| Formula | Symmetry | System | Method | Result | experiment |
|---|---|---|---|---|---|
| triclinic Mn4Al11 | - | - | r2SCAN meta-GGA | intermediate-to-maximum principal plasma frequency ratio 0.85; total solar absorptance of a smooth, flat surface 47 %; light transmittance τ_v of a layer of thickness 200 nm under daylight illumination 0.00 %; plasmonic quality factor −ε_1/ε_2 at 555 nm 0.00; R at 555 nm 51 %; reflectance difference between polarizations at 555 nm 5 points | - |
| CdGa4As4S | R3m, No. 160 | - | Boltzmann equation in r2SCAN+rVV10 | relative coherence contribution to the lattice thermal conductivity at 300 K (BTE, r2SCAN) 1.00 %; κ_ph anisotropy ratio (max/min, 300 K, r2SCAN-BTE) 2.04; minimum principal component of κ_ph(300 K) from the BTE at the r²SCAN level 9.05 W/(m K); average relative linewidth ⟨Γ/ω⟩ at 300 K from the r2SCAN phonon Boltzmann equation 0.70 %; mean phonon thermal conductivity κ_ph at 300 K calculated using r2SCAN with van der Waals corrections 15.32 W/(m K) | - |
| Y2CuGe | Amm2, No. 38 | - | r2SCAN meta-GGA | bulk elastic modulus 78 GPa | - |
| Al8GeO14 | Pmc21, No. 26 | - | r2SCAN with independent particles and HSE06's gap, at 589 nm | double refraction at 589 nm (if that is longer than the direct-gap wavelength) 0.002; real part of the refractive index at 589 nm (provided the direct gap exceeds the photon energy) 1.63 | - |
| B3 CaTe | - | temperature: 300 | r2SCAN meta-GGA | largest eigenvalue of κ_lat (r2SCAN, phonon BTE, T = 300 K) 3.90 W/(m K); directionally averaged lattice thermal conductivity κ_l at 300 K for a monoisotopic composition (Peierls–Boltzmann equation, r2SCAN) 3.96 W/(m K); r2SCAN BTE 4ph share of heat-carrying phonon scattering at T = 300 K 19.4 %; phonon mean free path at which the normalized cumulative κ_L reaches 0.5 (BTE with r2SCAN, T = 300 K) 26.0 nm; BTE-calculated LTC along the a axis at 300 K using r2SCAN 3.90 W/(m K); κ_L along b at 300 K (r2SCAN, phonon BTE) 3.90 W/(m K) | - |
| Mg2CdSeS2 | Cmc21 | - | r2SCAN meta-GGA | largest eigenvalue of κ_lat (r2SCAN, phonon BTE, T = 300 K) 8.08 W/(m K) | - |
| KNa2AuO2 | Pnnm, No. 58 | - | HSE06, with r2SCAN's spin-orbit correction | computed absorber energy bandgap (E_g) in the photodiode 3.47 eV | - |
| matlockite-type BiOI | - | - | r2SCAN+rVV10 | BTE-calculated LTC along the a axis at 300 K using r2SCAN 3.70 W/(m K); κ_L along b at 300 K (r2SCAN, phonon BTE) 3.70 W/(m K); lattice contribution to the c-axis thermal conductivity at 300 K from Boltzmann transport theory at the r2SCAN level 0.57 W/(m K); phonon mean free path at which the normalized cumulative κ_L reaches 0.5 (BTE with r2SCAN, T = 300 K) 16.9 nm; directionally averaged lattice thermal conductivity κ_l at 300 K for a monoisotopic composition (Peierls–Boltzmann equation, r2SCAN) 2.65 W/(m K); four-phonon contribution to the total scattering rate of heat-carrying phonons at 300 K (dispersion-corrected r2SCAN) 15.5 % | - |
| Rb2AgRhCl6 | P-3m1, No. 164 | - | r2SCAN+rVV10 with independent particles and HSE06's gap | V_d 17.8; spread of the absorption onset energy E_onset between polarisations 0.25 eV; ε_∞ (IPA) 3.46; photovoltaic efficiency limit for an absorber thickness of 500 nm 4.2 %; α(589 nm) 0.00 per μm | - |
| TlVO3 | Pbcm, No. 57 | - | r2SCAN meta-GGA | net magnetic moment μ 0.00 Bohr magnetons per atom | - |
| 1T-ZrS2 | P-3m1 | - | r2SCAN+D4 | density ρ 3.71 g/cm3; decomposition energy (negative if stable) -57 meV per atom | density 3.87 g/cm³ (hexagonal) |
| Tb3Pt4Ga7 | C2/m, No. 12 | - | r2SCAN meta-GGA | ΔE_f -0.97 eV/atom | - |